Calculated properties

Task: estimate the DFT-r2SCAN result for Ru diffusing interstitially in orthorhombic iridium monosilicide (IrSi) (space group Pnma) (axes b < a < c).
Answer: Bader charge on Ru at the saddle point -0.54 e, Ru magnetic moment at the saddle point 0 μ_B, transition-state relaxation volume 17.0 Å^3, closest Ru-Si contact in the saddle-point configuration 2.25 Å and closest Ru-Ir contact in the saddle-point configuration 2.55 Å

Task: estimate the r2SCAN on r2SCAN+rVV10 geometries result for a Ru atom (in C5H5Ru; bonded to 5 C, and to O and 2 Pt of the surface) of the adsorbed product of the step RuCp2 → Ru(C5H5)* + C5H5* on (2×2)-O_fcc/Pt(111) at θ_O = 0.25 (coverage 0.94 per nm²) (remark: the program warned about the relaxation's electronic state; the product may have lower forms).
Answer: initial-state Bader charge of Ru (no core hole) 0.86 e, Bader charge on core-ionised Ru, counting the hole's positive charge 0.52 e and number of electrons gained by the adsorbate on core-hole formation from Bader analysis, which overestimates the charge transfer 1.15

Q: What does DFT-r2SCAN give for Ru interstitial in a-As2Se3 (charge +4, mean over cells' lowest sites) (remark: a learned potential made the glass; the guest binds to a flaw of the glass in some cells)?
A: The QB(Ru) is 0.36 e and the net magnetic moment (spin) is 0.0 μ_B.

Q: What does r2SCAN on r2SCAN+rVV10 geometries give for a surface Ru atom (bonded to 6 Al and 4 Ru, and to C and Co of the adsorbate; level with the adsorbate-free surface's top heavy atom) beside intact adsorbed dicobalt hexacarbonyl tert-butylacetylene on bare RuAl(110) (coverage 1.00 per nm²) (remark: partly dissociated, with a bond stretched by over 18%; at best metastable, as a reacted form is lower)?
A: The initial-state Bader charge of Ru (no core hole) is -1.53 e and the Bader charge on core-ionised Ru, counting the hole's positive charge is -1.45 e.

Q: What does r2SCAN on r2SCAN+rVV10 geometries give for a surface Ru atom (bonded to 9 Ru, and to N of the adsorbate; 1.1 Å below the adsorbate-free surface's top heavy atom) beside intact adsorbed HNEt2 on (2×2)-O/Ru(0001) (0.25 ML, hcp hollow) (coverage 0.99 per nm²)?
A: The initial-state Bader charge of Ru (no core hole) is 0.12 e and the Bader charge on core-ionised Ru, counting the hole's positive charge is -0.17 e.